First-principles data

With r²SCAN, we obtain for Al₆WTi in P4/mmm (remark: doubtful: it includes the strain energy of another functional's geometry) a formation energy of -0.3 eV atom⁻¹.